Calculated properties

[PET-OMat-S+D3(BJ) (machine-learned potential)] Ba2MgS2I2 [No. 139]: ΔE_f = -2.0 eV/atom
[PBEsol] Li2Ge [No. 63] (remark: without LO-TO splitting): highest-frequency Γ mode without LO–TO splitting = 407 cm⁻¹
[r2SCAN] CrB4 [No. 71], -1.6% (001) biaxial strain: density of states N(E) averaged over approximately E_F ± 0.2 eV = 0.080 states/eV per atom, strain energy = 8.116 meV/atom, avg. in-plane stress (+ = tension) = -11.52 GPa
[PET-MAD-S 1.6 (machine-learned potential)] Hf3Ga5 [No. 47]: polycrystalline shear modulus in the Voigt-Reuss-Hill approximation = 52.05 GPa, VRH Young's modulus = 132.1 GPa, Poisson's ratio (Voigt–Reuss–Hill average) = 0.269, longitudinal wave velocity of the polycrystalline aggregate = 3.962 km s⁻¹, polycrystalline transverse sound velocity = 2.228 km s⁻¹, Debye characteristic temperature from elastic data = 284.3 K